Simulation summary

When Au₃Lu₃Sb₄ [P6₃mc] is calculated with r2SCAN, the formation enthalpy is -0.71 eV/atom.
We ran r2SCAN on La₃CmW₆O₂₄ [P1] and found that its formation enthalpy is -2.85 eV/atom.